Computed values

crystal  system  functional  remark  result
clean (110) facet of RuAl  ordered monolayer of the thiol C18H38S (R-SH → RS* + ½ H2, R = octadecyl), 5.32 molecules/nm², 2 per cell  rev-vdW-DF2  r2SCAN+rVV10's magnetism here may be an artefact  number of gauche bonds in the tails 0 per cell; mean number of bonds to the surface 2 per molecule; mean bond length from the molecule's S to the surface's Ru 2.34 Å
bare WC(0001), ending in W  ordered monolayer of the thiol C8H18S (R-SH → RS* + ½ H2, R = octyl), 5.47 molecules/nm², 2 per cell  rev-vdW-DF2  -  number of gauche bonds in the tails 0 per cell; mean number of bonds to the surface 3 per molecule; mean bond length from the molecule's S to the surface's W 2.48 Å
H-terminated (111) face of diamond, one H on every top C atom  ordered monolayer of the alkene C14H28 (C-H* + R-CH=CH2 → C-CH2CH2R*, R = dodecyl), 3.65 molecules/nm², 1 per cell  rev-vdW-DF2  -  number of gauche bonds in the tails 0 per cell; mean number of bonds to the surface 1 per molecule; bond length from the molecule's C to the surface's C 1.58 Å
4H-SiC(0001), with one OH on each top Si atom  ordered monolayer of the aminosilane C10H16F9NSi (O-H* + R-SiMe2(NMe2) → O-SiMe2R* + HNMe2, R = 1H,1H,2H,2H-perfluorohexyl), 2.04 molecules/nm², 1 per cell  rev-vdW-DF2  on the hexagonally stacked one of this polytype's two terraces  number of gauche bonds in the tails 0 per cell; mean number of bonds to the surface 1 per molecule; bond length from the molecule's Si to the surface's O 1.68 Å
bare Ta(110)  ordered monolayer of the phosphonic acid C10H6F17O3P (R-PO(OH)2 → RPO3* + H2, R = 1H,1H,2H,2H-perfluorodecyl), 2.61 molecules per nm², 1 per cell  rev-vdW-DF2  -  number of gauche bonds in the tails 0 per cell; mean number of bonds to the surface 5 per molecule; mean bond length from the molecule's O to the surface's Ta 2.25 Å
clean (100) facet of MgO  ordered monolayer of the carboxylic acid C9H18O2 (R-COOH → RCOO* + H*, R = octyl, H* on a surface anion), 3.79 molecules/nm², 1 per cell  rev-vdW-DF2  -  number of gauche bonds in the tails 0 per cell; mean number of bonds to the surface 2 per molecule; mean bond length from the molecule's O to the surface's Mg 2.06 Å
Si(111), with one OH on each top Si atom  ordered monolayer of the aminosilane C12H29NSi (O-H* + R-SiMe2(NMe2) → O-SiMe2R* + HNMe2, R = octyl), 2.61 molecules per nm², 1 per cell  rev-vdW-DF2  -  number of gauche bonds in the tails 0 per cell; mean number of bonds to the surface 1 per molecule; bond length from the molecule's Si to the surface's O 1.68 Å
bare wurtzite ZnO(101̄0)  ordered monolayer of the phosphonic acid C11H26NO3P (R-PO(OH)2 → RPO3H* + H*, R = 11-aminoundecyl, H* on a surface anion), 3.98 molecules/nm², 2 per cell  rev-vdW-DF2  a proton has passed between the heads, so the equation gives their average form  number of gauche bonds in the tails 0 per cell; mean number of bonds to the surface 1.5 per molecule; mean bond length from the molecule's O to the surface's Zn 1.94 Å
clean (100) facet of TiN  ordered monolayer of the phosphonic acid C12H24F3O3P (R-PO(OH)2 → RPO3H* + ½ H2, R = 12,12,12-trifluorododecyl), 3.74 molecules/nm², 1 per cell  rev-vdW-DF2  -  number of gauche bonds in the tails 0 per cell; mean number of bonds to the surface 2 per molecule; mean bond length from the molecule's O to the surface's Ti 2.07 Å
bare tetragonal SrTiO3(001), SrO-ended  ordered monolayer of the alcohol C12H26O (R-OH → RO* + H*, R = dodecyl, H* on a surface anion), 4.95 molecules/nm², 3 per cell  rev-vdW-DF2  -  number of gauche bonds in the tails 0 per cell; mean number of bonds to the surface 2 per molecule; mean bond length from the molecule's O to the surface's Sr 2.54 Å
bare Au(111)  ordered monolayer of the phosphonic acid C11H26NO3P (R-PO(OH)2 → RPO3H* + ½ H2, R = 11-aminoundecyl), 3.92 molecules per nm², 2 per cell  rev-vdW-DF2  without the herringbone reconstruction  number of gauche bonds in the tails 0 per cell; mean number of bonds to the surface 2 per molecule; mean bond length from the molecule's O to the surface's Au 2.29 Å
bare La₂O₃(0001) in its hexagonal polymorph  ordered monolayer of the carboxylic acid C5H10O2 (R-COOH → RCOO* + H*, R = butyl, H* on a surface anion), 3.74 molecules/nm², 2 per cell  rev-vdW-DF2  includes a rearrangement of the surface  number of gauche bonds in the tails 0 per cell; mean number of bonds to the surface 3.5 per molecule; mean bond length from the molecule's O to the surface's La 2.78 Å